[HSE06] Ag3CuIn3 [P63/mmc], (0001) surface, 11.2 Å film (remark: doubtful: it includes the strain energy of another functional's geometry): specific surface energy = 0.70 J/m²